1. CsRbSe₆ [P1, No. 1]: hybrid DFT (HSE06) crystal density 3.919 g/cm3, average nearest-neighbor distance ⟨dNN⟩ 2.656 Å, cell length a 4.952 Å, lattice constant b 10.19 Å, c-axis length 11.73 Å, Cs–neighbour distance averaged over the 11 closest atoms 3.903 Å
2. In₂GaBNP₃ [P1, No. 1]: DFT (r2SCAN) crystal density 4.933 g/cm3, average nearest-neighbor distance ⟨dNN⟩ 1.968 Å, cell length a 5.289 Å, lattice constant b 5.308 Å, c-axis length 6.135 Å, ⟨dNN⟩ for Ga 1.998 Å
3. BaAgO₂ [Cmmm, No. 65]: DFT (r2SCAN) crystal density 6.872 g/cm3, average nearest-neighbor distance ⟨dNN⟩ 2.306 Å, Ba–neighbour distance averaged over the 8 closest atoms 2.816 Å
4. NiIn3AuAg [I4/mmm]: DFT (r2SCAN) crystal density 10.29 g/cm3, average nearest-neighbor distance ⟨dNN⟩ 2.844 Å, cell length a 4.280 Å, c-axis length 24.93 Å, Au–neighbour distance averaged over the 12 closest atoms 2.973 Å, In–neighbour distance averaged over the 12 closest atoms 3.064 Å